Au4Cd3Zn (P-3m1) by G0W0@r²SCAN => G0W0 electron lifetime at 2 eV 16.3 fs, hot-electron inelastic mean free path at 2 eV calculated with G0W0 16.7 nm, hot-electron inelastic mean free path at 5 eV calculated with G0W0 3.8 nm, G0W0 hole lifetime at 2 eV 10.4 fs, inelastic mean free path (IMFP) of 2 eV holes from G₀W₀ 10.1 nm
cubic AlRe2W (Fm-3m, cubic) by G0W0@r²SCAN => G0W0 electron lifetime at 2 eV 10.5 fs, hot-electron inelastic mean free path at 2 eV calculated with G0W0 4.3 nm, hot-electron inelastic mean free path at 5 eV calculated with G0W0 2.2 nm, G0W0 hole lifetime at 2 eV 7.0 fs, inelastic mean free path (IMFP) of 2 eV holes from G₀W₀ 2.3 nm
tetragonal BiSb (I4mm, tetragonal) by G0W0@r²SCAN => G0W0 electron lifetime at 2 eV 19.4 fs, hot-electron inelastic mean free path at 2 eV calculated with G0W0 29.6 nm, hot-electron inelastic mean free path at 5 eV calculated with G0W0 2.7 nm, G0W0 hole lifetime at 2 eV 13.9 fs, inelastic mean free path (IMFP) of 2 eV holes from G₀W₀ 15.1 nm
hexagonal YTe (P6_3/mmc, hexagonal) by G0W0@r²SCAN => G0W0 electron lifetime at 2 eV 3.0 fs, hot-electron inelastic mean free path at 2 eV calculated with G0W0 1.3 nm, hot-electron inelastic mean free path at 5 eV calculated with G0W0 0.5 nm
tetragonal Pd2NiTi (P4/mmm, tetragonal) by G0W0@r²SCAN => G0W0 electron lifetime at 2 eV 2.3 fs, hot-electron inelastic mean free path at 2 eV calculated with G0W0 1.3 nm, hot-electron inelastic mean free path at 5 eV calculated with G0W0 1.1 nm, G0W0 hole lifetime at 2 eV 11.0 fs, inelastic mean free path (IMFP) of 2 eV holes from G₀W₀ 2.7 nm
HfZr5Ni3 (Fmmm), start: r²SCAN by G0W0@r²SCAN => G0W0 electron lifetime at 2 eV 3.9 fs, hot-electron inelastic mean free path at 2 eV calculated with G0W0 1.1 nm, G0W0 hole lifetime at 2 eV 5.1 fs, inelastic mean free path (IMFP) of 2 eV holes from G₀W₀ 0.9 nm, hot-electron inelastic mean free path at 5 eV calculated with G0W0 0.3 nm
tetragonal InAu5Si (P4/mmm, tetragonal) by G0W0@r²SCAN => G0W0 electron lifetime at 2 eV 13.6 fs, hot-electron inelastic mean free path at 2 eV calculated with G0W0 13.3 nm, hot-electron inelastic mean free path at 5 eV calculated with G0W0 2.5 nm, G0W0 hole lifetime at 2 eV 13.6 fs, inelastic mean free path (IMFP) of 2 eV holes from G₀W₀ 10.7 nm
orthorhombic HfGeSi (Fdd2, orthorhombic) by G0W0@r²SCAN => G0W0 electron lifetime at 2 eV 15.0 fs, hot-electron inelastic mean free path at 2 eV calculated with G0W0 9.8 nm, hot-electron inelastic mean free path at 5 eV calculated with G0W0 1.6 nm, G0W0 hole lifetime at 2 eV 10.6 fs, inelastic mean free path (IMFP) of 2 eV holes from G₀W₀ 5.2 nm